| crystal | symmetry | case | method | result |
|---|---|---|---|---|
| Y2Zr2N3 | R-3m | - | DFT (r2SCAN) | shear modulus G 52 GPa; Young's modulus (Y) 140 GPa |
| (CO₂)₂(SO₃) | C2, no. 5 | (112̄) slab | r²SCAN+rVV10 | surface energy 0.13 J/m2 |
| Sr₂Ca₂YbC₃P₂ | Pnma, no. 62 | - | DFT (r2SCAN) | shear modulus G 36 GPa; Young's modulus (Y) 89 GPa |
| HfTiTe | P4/nmm, no. 129 | - | r²SCAN+D4 | shear modulus G 35 GPa; Young's modulus (Y) 85 GPa |
| LaCdAsSe | Pmmn | - | r²SCAN+rVV10 | incompressibility 65 GPa |
| BiCuMo₃O₁₂ | P2₁/c, no. 14 | - | DFT (r2SCAN) | incompressibility 14 GPa |
| Ir₃Pt₅P₃ | Pmmm, no. 47 | - | DFT (r2SCAN) | incompressibility 259 GPa |
| LiSr₃NH₄ | I4/mcm, no. 140 | - | DFT (r2SCAN) | incompressibility 44 GPa |
| Ti3AlSi5 | Cmcm | slab: large | DFT (r2SCAN) | r²SCAN adsorption energy of H 0.11 eV |
| LiSi₂N₃ | Cc, no. 9 | hydrogen at an interstitial site | DFT (r2SCAN) | E_bind (single H interstitial) -2.92 eV; effective volume of one added hydrogen atom 2.8 Å³; change in total magnetization of the cell upon insertion of one H atom 1 Bohr magnetons |
| Mg₃Zn₁₆AlO(OH)₂₀F₁₉ | P1, no. 1 | - | DFT (r2SCAN) | calculated band gap 3.71 eV |
| CaSiTeO6 | P312 | - | hybrid DFT (HSE06) | calculated E_g^dir 5.79 eV |